DFT results

Task: estimate the RPBE//rev-vdW-DF2 result for RuCp2 adsorbed on Ru(10-15) precovered with 8.9 NH per nm² (1.69 nm² cell) (remark: the same calculation in rev-vdW-DF2 missed its lab check on clean surfaces).
Answer: ΔE_ads (negative for stable adsorption) 0.38 eV